First-principles data

compound & space group & case & method & remark & result \\
\hline
LaIrCoP2 & I-4m2 & - & PBEsol+DMFT & - & maximum PM-phase persistent d-shell moment 0.259 μ_B; largest unscreened (instantaneous) d-shell local moment 1.402 μ_B \\
indium gallium phosphide (In₃Ga₅P₈) & Pmm2, #25 & point defect V_In× (site 2 of 2), 32-atom cell, from the pure elements & MS-B86bl & doubtful: it includes the strain energy of another functional's geometry & defect formation energy 3.6 eV \\
NbCu₂ intermetallic & P6/mmm, #191 & (11-20) surface, 10.6 Å film & HSE12s+SOC & doubtful: it includes the strain energy of another functional's geometry & surface energy γ 2.2 J m-2 \\
vacancy-ordered double perovskite Rb2SnCl6 & Fm-3m & - & r2SCAN & - & static relative permittivity 6 \\